Task: estimate the HSE06 result for Y on Al's site in alpha-Al2O3 (R-3c) (charge +1, spin 1/2, about C1 symmetry, nucleus: O with 4 Al at 1.84 to 1.98 Å, 2.71 Å from the atom with the most spin).
Answer: l = 1 component of the spin population in the atom's PAW sphere 0.025 electrons

Task: estimate the r²SCAN result for the Si PKA in trisilicon tetranitride (one simulation in a β-Si3N4-type supercell of 182 atoms at 0 K, 22.6 eV transferred to an atom bound to 4 N atoms, driving it towards one of them roughly 3° off that bond's line, 3° off the direction of a bonded atom and 90° off the c direction, along a line passing 0.1 Å from the N atom 1.7 Å further on) (remark: not checked against measurements).
Answer: E_stored (relaxed defect configuration) 9.28 eV